bare (100) face of MgO, F atom (bonded to Mg of the surface; accepting an H bond from O) of reacted HF (split into F (on Mg) and H (on O)), at a coverage of 0.71/nm² | r²SCAN+rVV10 (remark: other products may be lower) | F–Mg bond length to the surface: 1.94 Å | H···acceptor distance of the hydrogen bond accepted from O: 1.39 Å | Δz above the uppermost heavy atom of the adsorbate-free surface: 1.9 Å